DFT (PBEsol) run on CoAl2 intermetallic (I4/mmm, No. 139) finished: calculated Eg = 0.00 eV
WC run on barium magnesium telluride BaMg3Te4 (Pm-3m, No. 221) finished: calculated Eg = 0.00 eV
hybrid DFT (HSE06) run on MgCd4ZnSe6 (P3m1) finished: calculated Eg = 1.81 eV
hybrid DFT (HSE06) run on lithium silver gallium sulfide LiAgGa2S4 (I-42m, No. 121) finished: calculated Eg = 2.57 eV
MGGAC run on Mg2Pb3S3Se2 (R-3m, No. 166), under biaxial strain of +2% in the (10-10) plane, other dimensions fixed finished: calculated Eg = 1.03 eV
r²SCAN+SOC run on WAg2Cu (I4/mmm), on the lattice of WRh2Cu finished: calculated Eg = 0.00 eV
hybrid DFT (HSE06) run on AgSbSe (Pnma) finished: calculated Eg = 0.62 eV
DFT (PBEsol) run on FePt2Cu (P4/mmm) finished: calculated Eg = 0.00 eV
RS-DDH run on MgGa2SeSTe2 (P1, No. 1) finished: calculated Eg = 2.48 eV
hybrid DFT (HSE06) run on Ga3AlSb4 (Amm2), +2.4% uniaxial strain along [001] finished: calculated Eg = 0.75 eV
LC-ωPBE run on ZnAlSbTe (R3m, No. 160), +2% [1-100] uniaxial strain, lateral dimensions fixed finished: calculated Eg = 6.22 eV
DFT (LDA) run on Cr4N (Cmmm), at 7.5 GPa finished: calculated Eg = 0.00 eV